First-principles data

Compound, Symmetry, Method, E_hull [meV per atom], Cohesive energy per atom [eV per atom], Volumetric mass density [g/cm3], Spin-orbit-corrected formation energy per atom [eV per atom]
PbYSbI2, "P3m1, #156", r2SCAN+rVV10, 72, 3.63, 6.09, -0.949